ThAl2 intermetallic [Fd-3m, No. 227], nickel on the aluminum site (NiAl), sublattice concentration 1/16 | PET-OMat-S (machine-learned potential) | substitution energy -0.3 eV
lanthanum bismuth aluminum oxide LaBiAl2O6 [R32, No. 155], zirconium on the bismuth site (ZrBi), sublattice concentration 1/4 | DFT (PBEsol) | substitution energy -3.2 eV
3C-carborundum, bismuth on the silicon site (BiSi), sublattice concentration 1/16 | DFT (PBE) (remark: doubtful: it includes the strain energy of another functional's geometry) | substitution energy 6.0 eV
magnesium zinc oxide Mg2ZnO3 [P-3m1, No. 164], antimony on the magnesium site (SbMg), +1.2% biaxial strain in the (0001) plane (cubic {111}), 1 in 8 substituted | DFT (LDA) | substitution energy 8.0 eV
Ga2AlNAs2 [Imm2], Bi substituting for As (next to 4 Ga), 1 in 10 | DFT (LDA) (remark: doubtful: it includes the strain energy of another functional's geometry) | substitution energy 1.6 eV
Na3Sb (trisodium antimonide) [Cmcm, No. 63], bismuth on the antimony site (BiSb), -1.2% (11-20) epitaxial strain, dopant fraction 1/8 | DFT (PBEsol) | substitution energy 0.2 eV
Co2B (dicobalt boride) [I4/mcm, No. 140], selenium on the boron site (SeB), sublattice concentration 1/8 | PET-OMat-S (machine-learned potential) | substitution energy 3.0 eV
ordered W0.5Mo0.5S2 [P-6m2, No. 187], antimony on the tungsten site (SbW), sublattice concentration 1/4 | DFT (PBE) (remark: doubtful: it includes the strain energy of another functional's geometry) | substitution energy 5.9 eV
palladium cadmium arsenide Pd5CdAs [P4/mmm, No. 123], lead on the arsenic site (PbAs), sublattice concentration 1/4 | DFT (PBE) | substitution energy 1.7 eV
ordered PtSSe0.5Te0.5 [Pm, No. 6], bismuth on the tellurium site (BiTe), sublattice concentration 1/8 | SevenNet-l3i5 (machine-learned potential) (remark: doubtful: it includes the strain energy of another functional's geometry) | substitution energy -0.1 eV
Ga2AlN2P [Cm, No. 8], tin on the phosphorus site (SnP) (site 1 of 2), sublattice concentration 1/6 | SCAN (remark: doubtful: it includes the strain energy of another functional's geometry) | substitution energy 3.3 eV
Sn2CdSeTe2 [P3m1, No. 156], arsenic on the selenium site (AsSe), sublattice concentration 1/4 | DFT (PBEsol) | substitution energy 1.0 eV
Al3PAsSb [Cm], Te substituting for Sb, 1 in 6 | DFT (PBE) (remark: doubtful: it includes the strain energy of another functional's geometry) | substitution energy 0.2 eV
Si2GeN4 [P2_1/m, No. 11], sulfur on the nitrogen site (SN) (site 2 of 4), sublattice concentration 1/16 | DFT (PBEsol) (remark: doubtful) | substitution energy 4.4 eV
rock-salt TiN [Fm-3m], In substituting for Ti, 1 in 16 | DFT (LDA) (remark: doubtful: it includes the strain energy of another functional's geometry) | substitution energy 6.3 eV
InGa2AsSb2 [I-4m2, No. 119], hafnium on the indium site (HfIn), sublattice concentration 1/5 | DFT (PBE) (remark: doubtful: it includes the strain energy of another functional's geometry) | substitution energy 0.6 eV
Sc5AlN6 [C2/m], In substituting for Sc (site 1 of 3), 1 in 10 | DFT (r2SCAN) | substitution energy 4.8 eV
CsCl-type LaZn [Pm-3m, No. 221], copper on the zinc site (CuZn), sublattice concentration 1/16 | DFT (r2SCAN) | substitution energy 0.5 eV
C15 ScAl2 [Fd-3m], Mg substituting for Sc, 1 in 8 | DFT (PBE) (remark: doubtful: it includes the strain energy of another functional's geometry) | substitution energy 1.3 eV
WSiC2 [P3m1, No. 156], boron on the silicon site (BSi) (site 2 of 2), sublattice concentration 1/8 | DFT (PBE) | substitution energy 1.8 eV
ordered Si1.5Ge0.5C [Pmm2, No. 25], gallium on the silicon site (GaSi) (site 2 of 4), sublattice concentration 1/12 | PET-OMAD-S (machine-learned potential) | substitution energy -0.3 eV
zirconium titanium cobalt silicide ZrTiCoSi2 [I-4m2, No. 119], niobium on the zirconium site (NbZr), sublattice concentration 1/5 | MACE-MPA-0 (machine-learned potential) | substitution energy 1.4 eV
Y2CH2 [P-3m1, No. 164], silicon on the carbon site (SiC), sublattice concentration 1/6 | DFT (PBE) (remark: doubtful: it includes the strain energy of another functional's geometry) | substitution energy 0.8 eV
NbS2 (niobium(IV) sulfide) [P6_3/mmc, No. 194], bismuth on the niobium site (BiNb), sublattice concentration 1/8 | vdW-DF (remark: doubtful: it includes the strain energy of another functional's geometry) | substitution energy 4.5 eV
Se (elemental selenium) [P3_121, No. 152], sulfur substitutional (SSe), sublattice concentration 1/27 | PBE+D3(BJ) | substitution energy 0.0 eV
SnSiO4 [Cmmm], Ga substituting for Sn, 1 in 4 | DFT (r2SCAN) | substitution energy 0.8 eV
Sr2GaTaO6 (strontium gallium tantalate) [I4/m, No. 87], chlorine on the oxygen site (ClO) (6-fold site), sublattice concentration 1/24 | DFT (r2SCAN) (remark: doubtful: it includes the strain energy of another functional's geometry) | substitution energy 5.8 eV
GeTiO3, Sb substituting for Ge in a sheet, 1 in 6 | DFT (PBEsol) | substitution energy 0.9 eV
HfZr2CN2 [P3m1, No. 156], hydrogen on the nitrogen site (HN) (next to 3 Hf and 3 Zr), sublattice concentration 1/8 | MACE-MPA-0 (machine-learned potential) | substitution energy 2.8 eV
GeSiO4 [P21], N substituting for O (site 1 of 4), 1 in 16 | DFT (PBEsol) | substitution energy 5.0 eV
NaIO2F2 [Cmcm, No. 63], mercury on the sodium site (HgNa), sublattice concentration 1/4 | DFT (LDA) (remark: doubtful: it includes the strain energy of another functional's geometry) | substitution energy 4.9 eV
Sn2SSe3 [P3m1], P substituting for S, 1 in 4 | PBEsol+D3(BJ) (remark: doubtful: it includes the strain energy of another functional's geometry) | substitution energy 1.5 eV